Calculated properties

r2SCAN on r2SCAN+rVV10 geometries gives one CO molecule in porous OSG (SiCOH) with CH3/Si = 2/3 (Si27C18O45H54 cell) (remark: not checked against measurements; the glass is a bond-switching model) an incorporation energy at the lowest-energy site (relative to the isolated gas species, negative if bound, median of 5 supercells) of -0.07 eV.

PBE0-D3(BJ) on r2SCAN+rVV10 geometries predicts that one CO2 molecule in glassy SiO2 of low density (remark: not checked against measurements; the glass is a bond-switching model) has an incorporation energy at the lowest-energy site (relative to the isolated gas species, negative if bound, median of 5 supercells) of -0.40 eV.